DFT results

Compound, Space group, Case, Theory, Theoretical width of the largest electronic gap close to EF [eV], Theoretical E_gap (HOMO-LUMO) [eV]
ordered In₀.₈₇₅Ga₀.₁₂₅Se₀.₅S₀.₅, "P3m1, no. 156", -, HSE06+D3(BJ), 1.367, 1.367
FeGa3, P42/mnm, "Ta substituting for Ga (2-fold site), 1 in 24", HISS, 0.481, 0.481